DFT results

- CsCuCrF6 (Imma): r2SCAN+U atomic volume 15.3 Å³/atom